Task: estimate the GGA-PBEsol result for VIrGe (space group F-43m).
Answer: bulk modulus B 205 GPa

Q: What does r²SCAN give for LiHTe (space group P2_1/m) (remark: doubtful: it relaxed to a cell whose proportions differ from the given one's by over 8%)?
A: The formation energy from the elements is -0.42 eV per atom.

Q: What does PET-OMAD-S (machine-learned potential) give for Ca4GeS5 (space group I4)?
A: The formation energy from the elements is -1.82 eV per atom.

Q: What does r²SCAN give for magnesium sulfide (space group P4_2/mnm)?
A: The calculated energy gap is 4.08 eV.